Simulation summary

Crystal	Space group	System	Functional	Remark	Result
HfVS2Se2	-	neutral missing hafnium atom (Va(Hf)) in a sheet, 36-atom cell	r2SCAN meta-GGA	doubtful	work function 5.96 eV
RhZn2Ga	P63/mmc	-	r2SCAN+D3(BJ)	-	volume 14.8 Å³ per atom
trigonal NiSe	P-3m1, No. 164	sheet, 4 layers	DFT-LDA	-	work function 4.90 eV
orthorhombic Ti2TaAl3(0 1 0)	Cmmm, No. 65	17.8 Å film	optB88-vdW	-	density of states within about 0.2 eV of the Fermi level 0.727 states/eV per atom
trigonal CsMnBiCl6	P312, No. 149	-	DFT (PBEsol)	-	shear modulus (Hill average) 5.25 GPa; Young's modulus (Hill average) 14.10 GPa; elastic constant C11 28.18 GPa; elastic constant C12 16.49 GPa; elastic constant C13 10.65 GPa; elastic constant C33 14.75 GPa
orthorhombic Pb2SnSSe2	Imm2, No. 44	-	N12	doubtful: it includes the strain energy of another functional's geometry	formation energy -0.42 eV per atom
CoV	Pm-3m	(110) surface, 12.1 Å film	DFT (PBEsol)	-	density of states within about 0.2 eV of the Fermi level 1.117 states/eV per atom; spin polarisation near the Fermi level 53.06 %; largest spin moment on one atom 1.227 μB
rhombohedral Pd4Ag	R-3m, No. 166	neutral missing silver atom (VAg), 35-atom cell	MS0	-	density of states within about 0.4 eV of the Fermi level 1.376 states/eV per atom
Si2Te3	-	neutral silicon on the tellurium site (SiTe) in a sheet, 30-atom cell, Si-rich	HSE06 hybrid DFT	doubtful: it includes the strain energy of another functional's geometry	formation energy 1.65 eV
hexagonal Zn2WMoN4	P-6m2, No. 187	-	DFT (PBEsol)	-	bulk modulus 281 GPa
Mg3RhPt2	P-3m1	(10-10) surface, 11.4 Å film	DFT-LDA	doubtful: it includes the strain energy of another functional's geometry	surface energy 2.03 J/m²
Li4CuCl5	R3m	neutral Cl vacancy (site 4 of 5), 40-atom cell	r2SCAN meta-GGA	-	calculated widest gap near the Fermi level 0.856 eV; calculated gap between filled and empty levels 0.856 eV